Simulation summary

DFT-PBEsol gives rhombohedral ScInGa$_2$O$_6$ [R3, #146] a C$_{44}$ of 75.44 GPa, a Poisson's ratio (Voigt–Reuss–Hill average) of 0.322, a polycrystalline longitudinal elastic wave velocity v$_l$ of 7.061 km/s, a polycrystalline transverse sound velocity of 3.615 km/s and an elastic Debye temperature θ$_D$ of 543.4 K.
DFT-PBE gives orthorhombic TaNb$_2$CN$_2$(001) [Immm, #71] (t$_{film}$ = 18.9 Å) (remark: doubtful) an electronic DOS in a window of about ±0.2 eV centered on the Fermi energy of 0.442 states/eV per atom.
DFT-PBEsol gives the (11-20) surface of WC-type NbN [P-6m2] (11.7 Å film) (remark: doubtful: it includes the strain energy of another functional's geometry) a surface formation energy of 3.37 J/m².
PBEsol+D3(BJ) gives orthorhombic In$_2$GaAs$_2$Sb(010) [Imm2, #44] (t$_{film}$ = 13.1 Å) a conduction band minimum below the vacuum level of 4.03 eV.